First-principles data

We ran r2SCAN on Y$_4$Te$_3$SeF$_4$ (Cm) (remark: doubtful) and found that its average high-frequency dielectric constant is 6.157 and its mean long-wavelength refractive index is 2.481.

We ran r2SCAN+D3(BJ) on gallium niobate (GaNbO$_4$) (Cmcm) and found that its hole effective mass m$_h$* harmonically averaged over directions is 1.348 m_0.

We ran LDA on Ta$_2$CSb (P6$_3$/mmc) and found that its theoretical electronic band gap is 0.00 eV.

When ScPd2In2 (P-3m1) is calculated with PET-OMAD-S (machine-learned potential), the volume per atom is 19.5 A^3/atom.